Calculated properties

crystal; symmetry; method; formation energy from the elements [eV/atom]
SrAg(SO4)2; P-1; r²SCAN; -1.68